Task: estimate the PET-OMat-S (machine-learned potential) result for In4NAs3 (space group R3m) (-1.6% biaxial strain in the (0001) plane) (remark: without LO-TO splitting).
Answer: highest phonon wavenumber at q = 0 (without LO–TO splitting) 466 cm-1

Q: What does DFT (PBEsol) give for SnGaMn (space group I4mm) (+1% biaxial strain in the (001) plane)?
A: The theoretical electronic band gap is 0.00 eV.

Q: What does DFT (PBEsol) give for SnInBaH (space group P3m1)?
A: The lowest optical-branch frequency at the BZ center (negative for an imaginary mode) is 87.91 cm-1.

Task: estimate the r2SCAN meta-GGA result for ZnAuPtSr (space group R3m).
Answer: ΔEf -0.70 eV/atom

Q: What does DFT-LDA give for Nb2HfN3 (space group P-6m2)?
A: The density of states N(E) averaged over approximately EF ± 0.4 eV is 0.276 states/eV per atom.

Q: What does DFT (PBEsol) give for Ga2SiSe (space group I-42d)?
A: The volume is 23.0 Å³ per atom.

Q: What does r2SCAN meta-GGA give for Al2Ga5SbAs6 (space group R3m) (+1% uniaxial strain along [11-20])?
A: The strain energy per atom is 0.831 meV per atom and the uniaxial stress σ (positive in tension) is 1.119 GPa.

Task: estimate the HSE12s result for In4P3Sb (space group Pmm2).
Answer: volume 27.7 Å³ per atom

Q: What does DFT (PBEsol) give for PtPdSrBaH8 (space group Cm)?
A: The ε(0) is 12.5.

Task: estimate the DFT (PBEsol) result for Al6InP7 (space group R3m) (remark: without LO-TO splitting).
Answer: highest phonon wavenumber at q = 0 (without LO–TO splitting) 475 cm-1

Task: estimate the r2SCAN meta-GGA result for Al5CoMo (space group P4/mmm).
Answer: magnetic moment 0.16 μ_B/atom

Q: What does HSE06 hybrid DFT give for SiGe (space group P3m1) (+4.5% biaxial strain in the (0001) plane)?
A: The volume is 23.0 Å³ per atom.